Computed values

amorphous InGaZnO4 (a-InGaZnO4), Ga atom (bonded to 5 O; to 4 O without the defect; 2.48 Å from the defect) at interstitial H (charge -1; as a hydroxyl; nearest metals Ga at 2.5 Å, Zn at 2.7 Å, In at 3.0 Å, In at 3.2 Å and Zn at 3.6 Å) by HSE06 on r2SCAN geometries (remark: such values missed their lab check; a learned potential made the glass; metals trap two of the electrons, and in HSE06 such forms are almost never as stable as charge +1; includes a lasting rearrangement of the glass) => ⁷¹Ga quadrupole coupling C_Q (eQV_zz/h) 22.1 MHz
aqueous-phase scission of the tungsten–oxygen bond in WO2(OH)-OWO2OH (a molecular model for WO3) by HCl, 3 further explicit waters, etchant at 1 mol/L, its parts already together, a path on which the metal first binds the new group by PBE0-D3(BJ)/SMD//B3LYP-D4 (remark: this method missed its lab check; includes the metal's uptake of water; the metal may hold too few waters; forms with a further bridge, which can be much lower, were left out) => G(reactant complex) − G(separated reactants) at 25 °C -12.4 kJ mol⁻¹, ΔG‡(TS1) vs. separated reactants (W–Cl formation, 25 °C) -6.2 kJ mol⁻¹, Gibbs free energy of the first intermediate (bond intact, new non-water ligand on the metal) relative to the separated reactants at 25 °C -28.0 kJ mol⁻¹, Gibbs free energy of the second transition state (H transfer) relative to the separated reactants at 25 °C 15.3 kJ mol⁻¹, relative Gibbs energy ΔG of INT2 (bond uncleaved, incoming non-water group bound to the metal, 25 °C, separated reactants as zero) 4.6 kJ mol⁻¹, ΔG(separated reactants → product complex) at 25 °C 4.7 kJ mol⁻¹
H interstitial in amorphous In-Ga-O (In:Ga = 2:1) by HSE06 hybrid DFT (remark: a learned potential made the glass; not checked against measurements) => σ over sites of the lowest single-hop barrier, proton hopping to another O, charge +1 0.26 eV
amorphous In-Ga-Zn-O (In:Ga:Zn = 1:2:1), O atom (bonded to 2 Ga and 1 Zn at 1.85 to 1.96 Å), defect-free, quenched sample 1 by HSE06 on r2SCAN geometries (remark: such values missed their lab check; a learned potential made the glass) => ¹⁷O QCC (C_Q) 4.92 MHz